## Cs7RbMg4(SeO4)8·24H2O (P1)
r²SCAN results
density: 2.93 g/cm^3
ΔE vs. competing phases: 0 meV atom⁻¹
crystal binding energy relative to isolated atoms: 3.73 eV per atom

## GeAs4Te7 (P-3m1)
optB86b-vdW results
density: 6.33 g/cm^3
ΔE vs. competing phases: 1 meV atom⁻¹

## TcTiN2 (Pmmn)
r²SCAN results
density: 7.57 g/cm^3
ΔE vs. competing phases: 233 meV atom⁻¹
crystal binding energy relative to isolated atoms: 5.97 eV per atom
DOS(E_F): 0.57 per eV per atom

## NiCo14 (P4_2/mnm), without spin polarization
r²SCAN results
density: 9.60 g/cm^3
crystal binding energy relative to isolated atoms: 4.06 eV per atom
DOS(E_F): 2.964 per eV per atom